Calculated properties

[N12] (010)-oriented monoclinic ThTlTe2Br surface (P21/m, #11), 8.9 Å film: calculated smallest direct gap = 1.485 eV
[N12-SX] NaBaAgSnSe4 (I-4), (100) surface, 7.4 Å film (remark: doubtful: it includes the strain energy of another functional's geometry): surface energy per unit area = 0.19 J/m²